Calculated properties

lithium iron chromium oxide (LiFe4CrO8) (space group C2/m) / r2SCAN+U / total magnetic moment per atom 0.2 Bohr magnetons per atom [lab value: Li0.5Fe2Cr0.5O4 (alloy, spinel): saturation moment per atom 0.214 μB (0 K)]